Computed values

| Crystal | Symmetry | System | Theory | Work function φ [eV] |
|---|---|---|---|---|
| Rh6SrSi4 | P-6m2 | (11-20) facet | r2SCAN | 4.21 |
| Hg2La | P6/mmm | (10-11) facet | r2SCAN+rVV10 | 3.42 |
| CuTiSiAs | P4/nmm | (112) facet | PBEsol | 4.60 |
| Ni4Sr3Li3N4 | Immm | (101) facet | r2SCAN | 2.62 |
| InPd2As | P21/c | (011) facet | r2SCAN | 4.55 |
| HfRhSr2O6 | P21/c | (112) facet | r2SCAN | 5.18 |
| In3Te2 | R-3m | (0001) facet | r2SCAN | 4.22 |
| Zn10LaCa | P6/mmm | (11-22) facet | r2SCAN | 3.80 |
| ZnZr2 | I4/mmm | (110) facet | r2SCAN+rVV10 | 4.22 |
| AuSi | P63/mmc | (10-13) facet | r2SCAN | 4.91 |
| Zr5N2 | C2/c | (71-1) surface | r2SCAN | 3.18 |
| La3Ge2Cl | Immm | (011) facet | r2SCAN | 2.92 |
| ZrLa6O12 | R-3 | (31-42) facet | r2SCAN | 4.46 |
| Zr4CN | Imma | (110) facet | r2SCAN | 3.49 |
| Bi2Ag2Sr | P4/nmm | (111) facet | r2SCAN | 4.01 |
| RhMn2 | Cmcm | (131) facet | r2SCAN | 4.58 |